Computed values

Task: estimate the EAM (force field) result for tetragonal AgAl3 [P4/nmm].
Answer: cell volume per atom 16.6 Å3/atom

Task: estimate the r²SCAN result for orthorhombic tantalum monoboride [Cmcm] (+1.5% shear strain between [100] and [010]).
Answer: average DOS within approximately ±0.2 eV of the Fermi level 0.201 states/eV per atom, Fermi velocity averaged over the Fermi surface 6.765 10⁵ m/s, E_strain 1.941 meV/atom and τ_shear 3.723 GPa

Task: estimate the PET-OMat-S (machine-learned potential) result for trigonal Pb2LaS3 [P-3m1].
Answer: G_VRH 4.72 GPa, Hill-averaged Young's modulus 13.45 GPa, C11 42.74 GPa, C12 33.61 GPa, C13 27.22 GPa and C33 28.91 GPa

Task: estimate the LDA result for NaAgTe [Cmme].
Answer: ΔEf -0.31 eV per atom

Task: estimate the r²SCAN result for cubic Y6Al2C [Fm-3m].
Answer: cell volume per atom 25.4 Å3/atom

Task: estimate the PET-OMat-S (machine-learned potential) result for MgZn4S4Se [Imm2].
Answer: G_VRH 28.80 GPa, Hill-averaged Young's modulus 74.95 GPa, Voigt-Reuss-Hill Poisson ratio ν_VRH 0.301, longitudinal wave speed cL in a polycrystal 5.149 km s⁻¹, shear sound speed (polycrystalline) 2.746 km s⁻¹ and ΘD (elastic) 328.8 K

Task: estimate the HSE06 result for rhombohedral ordered Mg0.25Hg0.75S0.5Se0.5 [R-3m] (remark: doubtful: it includes the strain energy of another functional's geometry).
Answer: ΔEf -0.40 eV per atom

Task: estimate the PBEsol result for monoclinic ordered Mg0.2Zn0.8Se0.8Te0.2 [Cm] (remark: doubtful).
Answer: static dielectric constant 10.0